First-principles data

1. a-InGaZnO4 at a low density of 4.75 g/cm³, Zn atom (bonded to 4 O; 3.29 Å from the defect) at interstitial H (charge -1; as H on metal; nearest metals Ga at 1.6 Å, In at 2.9 Å, Zn at 2.9 Å, In at 3.1 Å and Zn at 3.1 Å): r2SCAN meta-GGA (remark: such values missed their lab check; a learned potential made the glass; the structure isn't a minimum in HSE06; usually not the lowest form at this charge; includes a lasting rearrangement of the glass) ⁶⁷Zn quadrupolar coupling constant C_Q 27.2 MHz, EFG tensor asymmetry 0.39
2. a-In–Ga–Zn–O with cation ratio In:Ga:Zn = 1:1:2, Zn atom (bonded to 4 O; 3.22 Å from the defect) at an O vacancy holding one H (charge +1; as H on metal; the missing O was bonded to 2 In and 2 Zn; nearest metals In at 1.9 Å, Zn at 2.5 Å, In at 2.6 Å, Zn at 3.0 Å and Zn at 3.4 Å): LAK on r2SCAN geometries (remark: such values missed their lab check; a learned potential made the glass) ⁶⁷Zn quadrupolar coupling constant C_Q 28.4 MHz
3. amorphous In-Zn oxide (In:Zn = 1:5), Zn atom (bonded to 4 O; 3.34 Å from the defect) at an O vacancy holding one H (charge +1; as H on metal; the missing O was bonded to 1 In and 3 Zn; nearest metals Zn at 1.9 Å, Zn at 2.0 Å, In at 2.4 Å, Zn at 2.8 Å and Zn at 3.1 Å): LAK on r2SCAN geometries (remark: such values missed their lab check; a learned potential made the glass) ⁶⁷Zn quadrupolar coupling constant C_Q 25.6 MHz
4. a-In–Ga–Zn–O with cation ratio In:Ga:Zn = 1:3:6, Zn atom (bonded to 4 O at 1.88 to 2.04 Å), non-defective cell, melt-quench realization 3: r2SCAN meta-GGA (remark: such values missed their lab check; a learned potential made the glass; the sign means little, as η is near 1) ⁶⁷Zn quadrupolar coupling constant C_Q -22.4 MHz, EFG tensor asymmetry 0.93
5. a-In–Ga–Zn–O with cation ratio In:Ga:Zn = 4:2:3, Zn atom (bonded to 4 O at 1.94 to 2.06 Å), non-defective cell, melt-quench realization 6: r2SCAN with semicore states (remark: such values missed their lab check; a learned potential made the glass) ⁶⁷Zn quadrupolar coupling constant C_Q -21.3 MHz
6. amorphous In-Ga-Zn oxide (In:Ga:Zn = 5:1:6), Zn atom (bonded to 5 O at 2.01 to 2.19 Å), defect-free, quenched sample 2: LAK on r2SCAN geometries (remark: such values missed their lab check; a learned potential made the glass) ⁶⁷Zn quadrupolar coupling constant C_Q 10.5 MHz
7. a-In–Ga–Zn–O with cation ratio In:Ga:Zn = 2:1:1, Zn atom (bonded to 4 O; 3.51 Å from the defect) at an O vacancy holding one H (charge -1; as H on metal; the missing O was bonded to 1 In, 1 Ga and 2 Zn; nearest metals In at 1.8 Å, Zn at 2.0 Å, Zn at 2.3 Å, Ga at 2.7 Å and Ga at 3.5 Å): HSE06 on r2SCAN geometries (remark: such values missed their lab check; a learned potential made the glass; it may ionize in a larger cell; metals trap two of the electrons, and in HSE06 such forms are almost never as stable as charge +1) ⁶⁷Zn quadrupolar coupling constant C_Q 23.1 MHz
8. a-In–Ga–Zn–O with cation ratio In:Ga:Zn = 1:1:4, Zn atom (bonded to 5 O; 3.84 Å from the defect) at an O vacancy holding two H (charge +2; as one H on metal and a hydroxyl; the missing O was bonded to 2 Ga and 1 Zn; nearest metals Ga at 1.8 Å, Zn at 1.9 Å, Ga at 2.0 Å, Ga at 3.2 Å and Ga at 3.4 Å): LAK on r2SCAN geometries (remark: such values missed their lab check; a learned potential made the glass; the sign means little, as η is near 1) ⁶⁷Zn quadrupolar coupling constant C_Q -29.2 MHz
9. a-In–Ga–Zn–O with cation ratio In:Ga:Zn = 2:1:2, Zn atom (bonded to 4 O; 3.96 Å from the defect) at an O vacancy holding two H (charge 0; as two H on metals; the missing O was bonded to 1 In, 1 Ga and 2 Zn; nearest metals Zn at 2.0 Å, Zn at 2.0 Å, Ga at 2.5 Å, In at 2.8 Å and Zn at 3.1 Å): HSE06 on r2SCAN geometries (remark: such values missed their lab check; a learned potential made the glass; includes a lasting rearrangement of the glass) ⁶⁷Zn quadrupolar coupling constant C_Q -22.6 MHz
10. indium zinc oxide (amorphous, 1 In per 3 Zn), Zn atom (bonded to 4 O; 2.47 Å from the defect) at interstitial H (charge -1; as a hydroxyl; nearest metals In at 2.4 Å, Zn at 2.5 Å, Zn at 2.6 Å, Zn at 2.8 Å and Zn at 2.9 Å): HSE06 on r2SCAN geometries (remark: such values missed their lab check; a learned potential made the glass; it may ionize in a larger cell; metals trap two of the electrons, and in HSE06 such forms are almost never as stable as charge +1; includes a lasting rearrangement of the glass) ⁶⁷Zn quadrupolar coupling constant C_Q -22.2 MHz